Simulation summary

compound; case; functional; remark; ΔG‡(25 °C, largest rise from reactants or any earlier minimum) [kJ mol⁻¹]
OH⁻-induced Si–N bond scission at the SiF2-NH unit of the silicon nitride model ring SiF2NH(SiH2NH) in water; extra explicit waters: 3, etchant: 1 M, mechanism: associative, path: alternative to the lowest found; ωB97M-V/C-PCM//B3LYP-D4; "this method missed its lab check; ωB97M-V's Si-N barriers are far below those from measured etch rates"; 37.9